{"compound": "delta-FeAl3Si2(001) surface", "space_group": "Pbcn, No. 60", "system": "terminated by half a plane of Al, with Al and Si beneath", "method": "DFT-r2SCAN", "surface energy γ [J/m2]": 1.4}
{"compound": "SrZrSi2O7", "space_group": "P21/c", "system": "(30-2) surface, ending in SrZrSiO4 over O", "method": "DFT-r2SCAN", "surface energy γ [J/m2]": 1.5}